CaLu2HfO6 (space group R3, rhombohedral); hybrid DFT (HSE06); average volume per atom: 13.5 Å³/atom
KRu2Cl6 (space group P-31m); DFT (r2SCAN); site magnetic moment (max.): 0.40 μB; saturation magnetisation μ_0M_s: 0.05 T; energy change from FM to the most stable non-FM ordering: 0.0 meV per magnetic atom
OsIrB2 (space group P-6m2, hexagonal); DFT (r2SCAN); theoretical density: 15.97 g/cm^3; E_hull (compound itself excluded from the hull): 39 meV atom⁻¹; energy of cohesion: 7.13 eV per atom; total DOS at the Fermi energy: 0.32 per eV per atom
Ra2BaTeO6 (space group Fm-3m, cubic); hybrid DFT (HSE06); calculated smallest direct gap: 5.02 eV